According to hybrid DFT (HSE06), F-for-Se substitution in a freestanding 2H-phase MoSe₂ monolayer (remark: such sites, shapes and spins missed their lab check) has a distance from the F atom to its nearest neighbour, Mo (charge -1) of 2.17 Å and a Bader charge of the F atom (charge -1) of -0.77 e.